Computed values

* hafnium zirconium titanium oxide (HfZr2TiO8) (P-42m, #111), +1.5% [001] uniaxial strain: GGA-PBEsol lattice parameter a 5.026 Å, lattice parameter c 5.109 Å, D_calc 6.906 g/cm3, nearest-neighbor distance averaged over all atoms 1.995 Å, minimum first-shell distance around Zr 2.088 Å, distance from Zr to its farthest first-shell neighbor 2.339 Å